[rev-vdW-DF2] Mo(CH3C(CH2)(CH3)N) adsorbed on Si-terminated hexagonal MoSi2(10-11): shortest Mo–Si bond length between adsorbate and surface = 2.40 angstrom, shortest bond from adsorbate Mo to surface Mo = 2.63 angstrom, shortest N–Si bond length between adsorbate and surface = 1.80 angstrom, Mo-C bond length of the adsorbed species = 2.17 angstrom, C–C bond length in the adsorbate = 1.53 angstrom, Mo-N bond length of the adsorbed species = 2.31 angstrom
[ωB97M-V//ωB97X-D3(BJ)] dissociation of gaseous SeBr into Se and Br atoms (remark: not checked against measurements): D_0 = 2.24 eV
[GGA-PBEsol] (La, N) co-substituted perovskite SrHfO₃ (1 La on Sr sites and 1 N on O sites per 8 formula units), lowest-energy ordering sampled, stress-free Pm structure, pseudocubic axes labeled so that a ≤ b ≤ c (remark: not checked against measurements; includes local shifts around the defects): mean Hf polar displacement along the a axis = 0.001 angstrom, mean Hf polar displacement along the b axis = 0.004 angstrom, mean polar displacement Δ_Hf along c = 0.000 angstrom
[ωB97M-V//ωB97X-D3(BJ)] dissociative electron attachment to gas-phase Ni(CO)₂(PF₃) producing Ni(CO)(PF₃)⁻ and CO (remark: not checked against measurements; the double hybrid and the other functionals disagree): thermodynamic threshold (T = 0 K) = 0.78 eV
[r²SCAN] Zr-doped polar orthorhombic (Pca2_1) HfO₂ with Zr on 50% of cation sites, the dopants filling adjacent cation planes normal to the polar phase's c axis in turn, zero stress, Hf₁₆Zr₁₆O₆₄ supercell, homogeneous polarization switching via the tetragonal phase (remark: not checked against measurements): barrier height for polarization switching = 60.7 meV per formula unit, ΔE between final and initial polarization states, E_final − E_initial, with dopants kept on their original sites = 0.0 meV per formula unit, half the switched polarization along c = 51.9 μC/cm²
[DD-RSH-CAM] zinc-blende indium phosphide, Pt(In) center: highest stable charge state = 1 e
[LAK on r2SCAN+rVV10 geometries] V-doped 2H-MoSe₂ (P63/mmc, 12.5% of Mo sites substituted, 2.0×10²¹ cm⁻³), layered bulk, periodic dopants (q = 0), undoped r2SCAN+rVV10 cell, w/o SOC (remark: the same calculation in HSE06 missed its lab check): theoretical doping-induced band gap change between the host-like band edges = -0.131 eV
[LC-ωPBE-D3(BJ)/SMD//B3LYP-D4 with no outer waters] aqueous conversion of [Ca(H2O)9]²⁺ (tricapped trigonal prismatic, singlet) to [Ca(H2O)7]²⁺ (pentagonal bipyramidal, singlet), liquid water as the balancing species (remark: not checked against measurements): ΔG⦵ at 25 °C = -25.9 kJ/mol